First-principles data

Formula & Symmetry & System & Theory & Remark & Result \\
\hline
wurtzite GaN & P63mc & Sc on Ga's site next to interstitial N, charge +2, spin 1/2, about Cs symmetry, nucleus: Ga with 4 N at 1.92 to 1.97 Å, 4.68 Å from the atom with the most spin, mean of 2 alike & r²SCAN on HSE06 geometries & the sign means little, as η is near 1 & quadrupole coupling eQVzz/h of ⁶⁹Ga -9.84 MHz \\
periclase (magnesia) & - & Li–Ga defect pair (Li$_\text{Mg}$–Ga$_\text{Mg}$), charge -1, spin 1/2, about C2v symmetry, nucleus: Ga with 4 O at 2.03 to 2.19 Å, part of the defect and with the most spin & r²SCAN on HSE06 geometries & this charge is never the stable one & quadrupole coupling eQVzz/h of ⁶⁹Ga 9.20 MHz; net spin on the atom (in its Voronoi cell) 0.391 electrons \\
monoclinic gallium(III) oxide & - & Zn–F defect pair (Zn$_\text{Ga}$–F$_\text{O}$), charge +1, spin 1/2, on the Ga site with 4 O at a mean 1.84 Å and the O site with 3 Ga at a mean 1.91 Å, about C1 symmetry, nucleus: Ga with 4 O at 1.82 to 1.88 Å, 3.21 Å from the atom with the most spin & r²SCAN on HSE06 geometries & - & quadrupole coupling eQVzz/h of ⁶⁹Ga 20.1 MHz; net spin on the atom (in its Voronoi cell) -0.003 electrons \\
cubic diamond (carbon) & - & substitutional Ga dopant, charge 0, spin 1/2, about C3v symmetry, nucleus: Ga with 4 C at 1.78 to 1.86 Å, part of the defect, 1.86 Å from the atom with the most spin & DD-PBE0 on HSE06 geometries & - & quadrupole coupling eQVzz/h of ⁶⁹Ga 84.1 MHz; net spin on the atom (in its Voronoi cell) 0.076 electrons \\
ordered Hf$_{0.5}$Zr$_{0.5}$O$_{2}$ & Pc & H–Ga defect pair (H$_\text{i}$–Ga$_\text{Hf}$), polar orthorhombic phase, Hf and Zr in alternate (001) planes, charge +1, spin 1/2, about C1 symmetry, nucleus: Ga with 5 O at 1.92 to 2.01 Å and 1 H at 2.15 Å, part of the defect, 2.5 Å from the atom with the most spin & PBEsol on HSE06 geometries & a lower, rearranged state exists & quadrupole coupling eQVzz/h of ⁶⁹Ga 16.1 MHz; net spin on the atom (in its Voronoi cell) 0.001 electrons \\
alpha-quartz SiO2 & P3221 & Ga on Si's site next to Ge on Si's site, charge 0, spin 1/2, about C1 symmetry, nucleus: Ga with 4 O at 1.75 to 2.01 Å, part of the defect, 2.01 Å from the atom with the most spin & PBEsol on HSE06 geometries & HSE06, which gave the structure, may spread the hole too far & quadrupole coupling eQVzz/h of ⁶⁹Ga 56.7 MHz; net spin on the atom (in its Voronoi cell) -0.008 electrons \\
IGZO & P2/m & W incorporated on the Ga sublattice, Ga and Zn ordered in rows, charge +2, spin 1/2, about Cs symmetry, nucleus: Ga with 4 O at 1.87 to 1.92 Å, 3.26 Å from the atom with the most spin & DD-PBE0 on HSE06 geometries & sensitive to the k-mesh & quadrupole coupling eQVzz/h of ⁶⁹Ga -11.4 MHz; net spin on the atom (in its Voronoi cell) 0.015 electrons \\